{"formula": "trigonal InAl5As4P2", "sg": "P3m1", "xc": "WC", "optical transition energy (median) [eV]": 4.223}
{"formula": "monoclinic NbWCu2Al4", "sg": "C2", "xc": "DFT-r2SCAN", "volume [Å3/atom]": 15}
{"formula": "hexagonal Ta3Co2Ga3", "sg": "P-62m", "xc": "DFT-PBEsol", "volume [Å3/atom]": 15}
{"formula": "monoclinic PdCo2NiGe4", "sg": "Pm", "xc": "DFT (LDA)", "volume [Å3/atom]": 13}